Computed values

- monoclinic hafnium oxide, N-on-O substitution complexed with a Sn-on-Hf substitution, charge +2, spin 1/2, on the O site with 3 Hf at a mean 2.08 Å, about C1 symmetry, nucleus: O with 3 Hf at 2.05 to 2.15 Å, 2.6 Å from the atom with the most spin: r2SCAN on HSE06 geometries (remark: the sign means little, as η is near 1) ¹⁷O quadrupole coupling constant 0.62 MHz